First-principles data

With transition-state theory on rev-vdW-DF2//r2SCAN+rVV10 (no better than guessing on published processes), we obtain for the initial uptake of tetrakis(dimethylamido)hafnium after the inhibitor hexafluoroacetylacetone (enol) (100 Pa; a full layer wherever it stays) on bare W(110) surface versus an amorphous Si3N4 surface with 4.3 NH2 per nm² and 4.3 NH per nm² (precursor at 10 Pa) (remark: this method missed its lab check on sticking probabilities; first steps on ideal surfaces, not a film's selectivity; one patch of a glass that a learned potential made; the slab has a lower form; this approach missed its lab check on selectivity; uptake on Si3N4 may be too low; uptake on W(110) is rough) a log10 uptake rate on W(110) minus log10 uptake rate on Si3N4 at 150 °C of 24.6, a log10 uptake rate on W(110) minus log10 uptake rate on Si3N4 at 250 °C of 19.9 and a log10 uptake rate on W(110) minus log10 uptake rate on Si3N4 at 350 °C of 16.7.